Calculated properties

With PET-OMAD-S (machine-learned potential), we obtain for Bi$_{\mathrm{Pt}}$ in A15 Mo$_{3}$Pt [Pm$\bar{3}$n] (1-in-8 replacement) an energy of substitution of 2.1 eV.

Calculations on In$_{\mathrm{Mg}}$ (site 3 of 3) in ordered Mg$_{0.375}$Cd$_{0.25}$Zn$_{0.375}$S [Pm] (1-in-6 replacement) with r²SCAN yield an energy of substitution of 3.2 eV.

Calculations on Li substituting for V (7-fold site) in V5S4 [I4/m] (1 in 15) with HSE06 (remark: doubtful: it includes the strain energy of another functional's geometry) yield an energy of substitution of 0.1 eV.

With LDA, we obtain for Fe substituting for Rh in Rh6B2Sn3Bi2 [P-62m] (1 in 12) (remark: doubtful: it includes the strain energy of another functional's geometry) an energy of substitution of 1.0 eV.

With GGA-PBEsol, we obtain for Si$_{\mathrm{As}}$ (site 1 of 2) in ordered Ta$_{0.5}$Nb$_{0.5}$As$_{0.5}$P$_{0.5}$ [Cc] (1-in-8 replacement) an energy of substitution of 0.8 eV.

With GGA-PBEsol, we obtain for Zn$_{\mathrm{Al}}$ (15-fold site) in Fe$_{3}$Al$_{2}$Si$_{3}$ [P$\bar{1}$] (1-in-8 replacement) an energy of substitution of 0.9 eV.

With LDA, we obtain for Cu$_{\mathrm{Ge}}$ (site 1 of 2) in Pt$_{2}$Ge [P31m] (1-in-9 replacement) (remark: doubtful: it includes the strain energy of another functional's geometry) an energy of substitution of 1.5 eV.

With HSE06, we obtain for Sn$_{\mathrm{Ti}}$ in B2 TiRu (1-in-16 replacement) (remark: doubtful: it includes the strain energy of another functional's geometry) an energy of substitution of 0.8 eV.

Calculations on W$_{\mathrm{Mo}}$ (next to 2 Mo and 6 Ta) in Ta$_{3}$Mo$_{5}$ [P4/mmm] (1-in-20 replacement) with HSE06 (remark: doubtful: it includes the strain energy of another functional's geometry) yield an energy of substitution of 0.2 eV.

With r²SCAN, we obtain for Ti substituting for Y in Y2C3N6 [R-3c] (1 in 8) (remark: doubtful: the run may have ended in a false, metastable or unconverged electronic or spin state) an energy of substitution of 2.9 eV.

Calculations on Au$_{\mathrm{Co}}$ (12-fold site) in Ti$_{4}$Co$_{7}$Ge$_{3}$Si$_{3}$ [R3m] (1-in-14 replacement) with LDA (remark: doubtful: it includes the strain energy of another functional's geometry) yield an energy of substitution of 1.9 eV.

Calculations on Li$_{\mathrm{Cu}}$ in kaliochalcite (KH$_{3}$Cu$_{2}$S$_{2}$O$_{10}$) (1-in-4 replacement) with r2SCAN+D3(BJ) yield an energy of substitution of -2.5 eV.